With DFT-PBEsol, we obtain for tetragonal Sr<sub>2</sub>FeReO<sub>6</sub>(1 0 0) surface (8.3 Å film) (remark: doubtful) a density of states within about 0.2 eV of the Fermi level of 0.294 states/eV per atom, a spin polarisation near the Fermi level of -96.69 % and a largest spin moment on one atom of 3.139 μB. With DFT-HSE06, we obtain for tetragonal Sc<sub>5</sub>Ag<sub>4</sub>Zn(1 0 1) surface (space group P4/mmm) (6.6 Å film) (remark: doubtful) a density of states within about 0.2 eV of the Fermi level of 0.441 states/eV per atom. Calculations on tetragonal Ca<sub>2</sub>PdIn (space group P4/mmm) with DFT (LDA) yield a density of states within about 0.2 eV of the Fermi level of 0.495 states/eV per atom and a mean Fermi velocity of 6.463 10⁵ m/s. With HISS+SOC, we obtain for tetragonal TaNb<sub>2</sub>C<sub>3</sub>(1 0 0) surface (space group P4/nmm) (9.4 Å film) a density of states within about 0.2 eV of the Fermi level of 0.212 states/eV per atom. With vdW-DF-cx, we obtain for tetragonal Ti<sub>2</sub>MoGa<sub>2</sub>(1 0 1) surface (space group P4/mbm) (12.1 Å film) a density of states within about 0.2 eV of the Fermi level of 0.725 states/eV per atom. With WC, we obtain for a slab cut parallel to the (10-10) plane of Mo<sub>2</sub>Zn (about 12 Å thick ({211} on the underlying cubic axes), with W for the outermost Mo) a density of states within about 0.2 eV of the Fermi level of 0.761 states/eV per atom. Calculations on monoclinic Hf<sub>2</sub>Ti<sub>4</sub>In<sub>3</sub>(1 0 0) surface (space group C2/m) (13.8 Å film) with DFT-HSE06 yield a density of states within about 0.2 eV of the Fermi level of 0.537 states/eV per atom. Calculations on tetragonal Ca<sub>4</sub>Mg(1 1 0) surface (space group P-42<sub>1</sub>c) (5.0 Å film) with DFT-PBEsol (remark: doubtful) yield a density of states within about 0.2 eV of the Fermi level of 1.192 states/eV per atom.